{"compound": "added nitrogen atom in amorphous Ti37Al27C36", "system": "in one cell, at the most stable site, with nearby atoms Al 2.06, Ti 2.06, Ti 2.09, Ti 2.09, Ti 2.10, Ti 2.14 Å away, without zero-point energy", "method": "PBEsol on rescaled r²SCAN geometries", "remark": "not checked against measurements; a most stable site has a host atom moved to another place, and a lower one may have been missed; a learned potential made the glass", "solution energy at the most stable site (per atom, from N2 gas) [eV]": -2.28}
{"compound": "added nitrogen atom in amorphous Al60Ti40", "system": "in one cell, at the most stable site, with nearby atoms Ti 1.98, Ti 2.00, Al 2.10, Ti 2.10, Ti 2.15, Ti 2.18 Å away, without zero-point energy", "method": "PBEsol on rescaled r²SCAN geometries", "remark": "not checked against measurements; a learned potential made the glass", "solution energy at the most stable site (per atom, from N2 gas) [eV]": -3.19}
{"compound": "added fluorine atom in amorphous WSi2", "system": "in one cell, at the most stable site, with nearby atoms Si 1.65, Si 2.71, Si 2.72 Å away, without zero-point energy", "method": "RPBE on rescaled r²SCAN geometries", "remark": "not checked against measurements; a most stable site has a host atom moved to another place, and a lower one may have been missed; a learned potential made the glass", "solution energy at the most stable site (per atom, from F2 gas) [eV]": -2.86}